Computed values

* CsTlThBr6 [P-31c]: r²SCAN+rVV10 energy above hull (E_hull) 74 meV atom⁻¹, cohesive energy (E_coh) 3.78 eV per atom, calculated density 4.69 g/cm^3, formation enthalpy with spin-orbit coupling -1.721 eV per atom